Calculated properties

| crystal | symmetry | case | functional | remark | result |
|---|---|---|---|---|---|
| A-type La2O3 | - | N_O-Zr_La pair, most stable geometry for each charge state | DFT-HSE06 | not checked against measurements | lowest eigenvalue of the elastic dipole tensor in charge state 0 (positive for lattice expansion) -4.0 eV; intermediate principal elastic dipole component, charge 0 (sign convention: positive = expansive) -4.0 eV; largest principal value of the elastic dipole tensor in charge state 0 (positive for lattice expansion) -0.5 eV |
| m-HfO2 | - | Ca_Hf-S_O pair, most stable geometry for each charge state | DFT-r2SCAN | not checked against measurements | lowest principal value of the elastic dipole tensor for q = -2, EF = E_VBM (positive = expansive) 4.4 eV; intermediate principal component of the defect elastic dipole in charge state -2, Fermi energy at the valence-band maximum, positive for a defect that expands the host 20.9 eV; highest principal component of the elastic dipole tensor, P_max (charge state -2, Fermi level at the valence band maximum, positive for expansion of the host) 32.9 eV |
| 4H-SiC | - | Mg_Si-N_C pair, most stable geometry for each charge state | DD-r2SCAN | not checked against measurements | lowest principal value of the elastic dipole tensor for q = -1, EF = E_VBM (positive = expansive) 5.2 eV; intermediate principal component of the defect elastic dipole in charge state -1, Fermi energy at the valence-band maximum, positive for a defect that expands the host 6.1 eV; highest principal component of the elastic dipole tensor, P_max (charge state -1, Fermi level at the valence band maximum, positive for expansion of the host) 8.0 eV |
| bixbyite In2O3 | - | Mg_In-W_In pair, most stable geometry for each charge state | DFT-r2SCAN | not checked against measurements | lowest principal value of the elastic dipole tensor for q = +2, EF = E_VBM (positive = expansive) -6.8 eV; intermediate principal component of the defect elastic dipole in charge state +2, Fermi energy at the valence-band maximum, positive for a defect that expands the host -6.4 eV; highest principal component of the elastic dipole tensor, P_max (charge state +2, Fermi level at the valence band maximum, positive for expansion of the host) -5.4 eV |
| diamond-cubic Ge | Fd-3m | Al_Ge-S_Ge pair, most stable geometry for each charge state | DFT-HSE06 | - | lowest principal value of the elastic dipole tensor for q = +1, EF = E_VBM (positive = expansive) -0.3 eV; intermediate principal component of the defect elastic dipole in charge state +1, Fermi energy at the valence-band maximum, positive for a defect that expands the host 1.5 eV; highest principal component of the elastic dipole tensor, P_max (charge state +1, Fermi level at the valence band maximum, positive for expansion of the host) 1.5 eV |
| cubic Y2O3 | - | Ca_Y-Hf_Y pair, most stable geometry for each charge state | DFT-r2SCAN | not checked against measurements | lowest eigenvalue of the elastic dipole tensor in charge state 0 (positive for lattice expansion) -7.5 eV; intermediate principal elastic dipole component, charge 0 (sign convention: positive = expansive) -6.0 eV; largest principal value of the elastic dipole tensor in charge state 0 (positive for lattice expansion) -4.2 eV |
| zinc-blende ZnS | - | Ag_Zn-H_i pair, most stable geometry for each charge state | DFT-HSE06 | the pair may not be bound; not checked against measurements | lowest principal value of the elastic dipole tensor for q = -2, EF = E_VBM (positive = expansive) 4.9 eV; intermediate principal component of the defect elastic dipole in charge state -2, Fermi energy at the valence-band maximum, positive for a defect that expands the host 6.3 eV; highest principal component of the elastic dipole tensor, P_max (charge state -2, Fermi level at the valence band maximum, positive for expansion of the host) 7.6 eV |
| monoclinic ZrO2 | P21/c | N on O's site next to Ta on Zr's site, in its lowest form at each charge | DFT-r2SCAN | the supercell may bias an open shell's anisotropy; not checked against measurements | lowest principal value of the elastic dipole tensor for q = -1, EF = E_VBM (positive = expansive) -5.0 eV; intermediate principal component of the defect elastic dipole in charge state -1, Fermi energy at the valence-band maximum, positive for a defect that expands the host -1.9 eV; highest principal component of the elastic dipole tensor, P_max (charge state -1, Fermi level at the valence band maximum, positive for expansion of the host) 3.7 eV |
| Cu2O | Pn-3m | Cl_O-V_Cu pair, most stable geometry for each charge state | DFT-HSE06 | not checked against measurements | lowest eigenvalue of the elastic dipole tensor in charge state 0 (positive for lattice expansion) 2.6 eV; intermediate principal elastic dipole component, charge 0 (sign convention: positive = expansive) 3.5 eV; largest principal value of the elastic dipole tensor in charge state 0 (positive for lattice expansion) 3.5 eV |
| beta-Ga2O3 | C2/m | Fe_Ga-Li_i pair, most stable geometry for each charge state | DD-r2SCAN | the supercell may bias an open shell's anisotropy; not checked against measurements | lowest eigenvalue of the elastic dipole tensor in charge state 0 (positive for lattice expansion) 5.6 eV; intermediate principal elastic dipole component, charge 0 (sign convention: positive = expansive) 11.3 eV; largest principal value of the elastic dipole tensor in charge state 0 (positive for lattice expansion) 16.4 eV |
| wurtzite GaN | P6_3mc | In_Ga-Ga_i pair, most stable geometry for each charge state | DFT-HSE06 | not checked against measurements | lowest principal value of the elastic dipole tensor for q = +1, EF = E_VBM (positive = expansive) 22.5 eV; intermediate principal component of the defect elastic dipole in charge state +1, Fermi energy at the valence-band maximum, positive for a defect that expands the host 30.4 eV; highest principal component of the elastic dipole tensor, P_max (charge state +1, Fermi level at the valence band maximum, positive for expansion of the host) 46.3 eV |
| wurtzite BeO | - | Cl_O-V_O pair, minimum-energy geometry along the jump path | DFT-HSE06 | a rival form or path lies close; not checked against measurements | lowest principal value of the elastic dipole tensor for q = +1, EF = E_VBM (positive = expansive) 10.4 eV; intermediate principal component of the defect elastic dipole in charge state +1, Fermi energy at the valence-band maximum, positive for a defect that expands the host 11.2 eV; highest principal component of the elastic dipole tensor, P_max (charge state +1, Fermi level at the valence band maximum, positive for expansion of the host) 16.0 eV |